harmonic transition-state theory on rev-vdW-DF2 run on surface dissociation of Al(C₂H₅)(dmap)* into Al(C₂H₅)* and dmap* on Al-terminated NiAl(100), dmap: 1-dimethylamino-2-propoxide (remark: this method missed its lab check on barriers) finished: lg(k_fwd/s⁻¹) at 200 °C = 8.6, lg(k_fwd/s⁻¹) at 300 °C = 9.4, lg(k_fwd/s⁻¹) at 400 °C = 9.9, log10(k_rev/s⁻¹) at 300 °C, per site at unit coverages = 5.8
harmonic transition-state theory on RPBE//rev-vdW-DF2 run on the reaction Ir(acac)(CO)2* → Ir(acac)(CO)* + CO* on Ir(111) precovered with 11.2 Al per nm², 1.61 nm² cell, acac: acetylacetonate (remark: the surface itself rearranges; a bond is so stretched that an adsorbate may be little more than its pieces; the layer rearranges into a higher form than its reference, and a lower one may exist; it may split as it lands; the search may have missed a lower arrangement of the layer; a lower path, on which other bonds change too, may exist; DFT didn't follow the whole path; may be too fast, as any rise to the separated fragments isn't counted) finished: lg(k_fwd/s⁻¹) at 200 °C = 6.6, lg(k_fwd/s⁻¹) at 300 °C = 7.7, lg(k_fwd/s⁻¹) at 400 °C = 8.5
harmonic transition-state theory on optB88-vdW//rev-vdW-DF2 run on reaction Ni(CH2CCH2)(Cp)* → Ni(Cp)* + CH2CCH2* on Ni-terminated δ-Ni2Si(100) (axes b < a < c) (remark: the same calculation in rev-vdW-DF2 missed its lab check on barriers; an adsorbate's ring lies on the surface, and has nearly left its metal) finished: lg(k_fwd/s⁻¹) at 200 °C = 8.9, lg(k_fwd/s⁻¹) at 300 °C = 9.6, lg(k_fwd/s⁻¹) at 400 °C = 10.1
harmonic transition-state theory on RPBE//rev-vdW-DF2 run on loss of one H from SiHOC(CH₃)(CHC(CH₃)(O))* to form SiOC(CH₃)(CHC(CH₃)(O))* and H* on rhodium (100) (remark: the path may rise further; only an estimate, as no saddle converged) finished: lg(k_fwd/s⁻¹) at 200 °C = 8.7, lg(k_fwd/s⁻¹) at 300 °C = 9.5, lg(k_fwd/s⁻¹) at 400 °C = 10.2, log10(k_rev/s⁻¹) at 300 °C, per site at unit coverages = 3.6
harmonic transition-state theory on r2SCAN+rVV10//rev-vdW-DF2 run on reaction SiN(CH2CH(CH3)(O))(CH3)2* → dmap* + Si* on Ni(111), dmap: 1-dimethylamino-2-propoxide (remark: the same calculation in rev-vdW-DF2 missed its lab check on barriers) finished: lg(k_fwd/s⁻¹) at 200 °C = 9.2, lg(k_fwd/s⁻¹) at 300 °C = 9.9, lg(k_fwd/s⁻¹) at 400 °C = 10.5, log10(k_rev/s⁻¹) at 300 °C, per site at unit coverages = 6.5
harmonic transition-state theory on r2SCAN+rVV10//rev-vdW-DF2 run on reaction Si2Cl6* → 2 SiCl3* on Si-terminated IrSi(011) (axes b < a < c) precovered with 3.8 PF3 per nm², lateral cell area: 1.57 nm² (remark: the same calculation in rev-vdW-DF2 missed its lab check on clean surfaces' barriers; only an estimate, as no saddle converged; may be too fast, as any rise to the separated fragments isn't counted) finished: lg(k_fwd/s⁻¹) at 200 °C = -12.4, lg(k_fwd/s⁻¹) at 300 °C = -8.1, lg(k_fwd/s⁻¹) at 400 °C = -5.2, log10 of the reactive sticking coefficient at 300 °C, neglecting site blocking by the layer = -20.2
harmonic transition-state theory on r2SCAN+rVV10//rev-vdW-DF2 run on bond-breaking step that turns adsorbed CH₃CH(CH₃)CH(CH₃)CH₃ into adsorbed CH₃CH(CH₃)C(CH₃)CH₃ plus hydrogen adatom on Al/Ru-terminated RuAl(110) (remark: the same calculation in rev-vdW-DF2 missed its lab check on barriers; the slab's lower magnetic state isn't used) finished: lg(k_fwd/s⁻¹) at 200 °C = 3.6, lg(k_fwd/s⁻¹) at 300 °C = 5.2, lg(k_fwd/s⁻¹) at 400 °C = 6.3, log10(k_rev/s⁻¹) at 300 °C, per site at unit coverages = 5.1, log10 of the reactive sticking probability at 300 °C = -3.7
harmonic transition-state theory on RPBE//rev-vdW-DF2 run on the reaction (CH3)3CNH2* → (CH3)3CNH* + H* on Hf/N-terminated HfN(100) (remark: the barrier may be too low, as DFT didn't follow the whole path) finished: lg(k_fwd/s⁻¹) at 200 °C = 2.6, lg(k_fwd/s⁻¹) at 300 °C = 4.3, lg(k_fwd/s⁻¹) at 400 °C = 5.5, log10(k_rev/s⁻¹) at 300 °C, per site at unit coverages = -2.7, log10 of the reactive sticking probability at 300 °C = -10.7
harmonic transition-state theory on r2SCAN+rVV10//rev-vdW-DF2 run on dissociation of adsorbed N₂O into adsorbed NO and N on PF₃-precovered Ru(0001) (2.9 PF₃ per nm²), lateral cell area: 1.02 nm² (remark: the same calculation in rev-vdW-DF2 missed its lab check on clean surfaces' barriers) finished: lg(k_fwd/s⁻¹) at 200 °C = 11.4, lg(k_fwd/s⁻¹) at 300 °C = 11.7, lg(k_fwd/s⁻¹) at 400 °C = 11.9, log10(k_rev/s⁻¹) at 300 °C, per site at unit coverages = -7.6, log10 of the reactive sticking coefficient at 300 °C, neglecting site blocking by the layer = 0.0
harmonic transition-state theory on rev-vdW-DF2 run on Al–N(CH₃)₂ bond cleavage in Al(N(CH₃)₂)(C₂H₅)* to Al(C₂H₅)* + N(CH₃)₂* on the Al-terminated (110) surface of D023-ZrAl₃ (remark: this method missed its lab check on barriers) finished: lg(k_fwd/s⁻¹) at 200 °C = 6.1, lg(k_fwd/s⁻¹) at 300 °C = 7.5, lg(k_fwd/s⁻¹) at 400 °C = 8.4, log10(k_rev/s⁻¹) at 300 °C, per site at unit coverages = 6.4
harmonic transition-state theory on rev-vdW-DF2 run on reaction Co(Me-amd)2* → Co(CH3NC(CH3)NCH2)(Me-amd)* + H* on Co/Si-terminated CoSi2(110), Me-amd: N,N'-dimethylacetamidinate (remark: this method missed its lab check on barriers) finished: lg(k_fwd/s⁻¹) at 200 °C = 3.7, lg(k_fwd/s⁻¹) at 300 °C = 5.3, lg(k_fwd/s⁻¹) at 400 °C = 6.5, log10(k_rev/s⁻¹) at 300 °C, per site at unit coverages = 1.6, log10 of the reactive sticking probability at 300 °C = 0.0
harmonic transition-state theory on r2SCAN+rVV10//rev-vdW-DF2 run on reaction C5H6* → C5H5* + H* on the Cu(111) surface (remark: the same calculation in rev-vdW-DF2 missed its lab check on barriers) finished: lg(k_fwd/s⁻¹) at 200 °C = 8.6, lg(k_fwd/s⁻¹) at 300 °C = 9.4, lg(k_fwd/s⁻¹) at 400 °C = 10.0, log10(k_rev/s⁻¹) at 300 °C, per site at unit coverages = 3.3, log10 of the reactive sticking probability at 300 °C = 0.0